Computed values

argyrodite Li6O5PBr, ion: Li, by: vacancy, directions: 1
functional: r²SCAN (on a learned potential's structures, which DFT didn't relax again where its forces were small, with any size correction from that potential's own relaxations)
migration energy for vacancy-mediated Li diffusion along the most favorable pathway: 0.37 eV

NiGe(BO3)2 [R-3]
functional: r²SCAN+U
shear modulus: 111 GPa
modulus of elasticity: 281 GPa

Cu2SrGeS4 [I-42m]
functional: DFT (r2SCAN)
shear modulus: 20 GPa
modulus of elasticity: 55 GPa

TiMg4N4 [P-1]
functional: G₀W₀@r²SCAN
calculated direct–fundamental quasiparticle gap difference (G₀W₀, electron–hole interaction neglected): 0.15 eV